Simulation summary

- TaNb3C4 (P-6m2): DFT-PBEsol formation energy -0.44 eV per atom
- scandium gallium aluminum oxide Sc₂GaAlO₆ (R3): DFT (r2SCAN) theoretical band gap 4.93 eV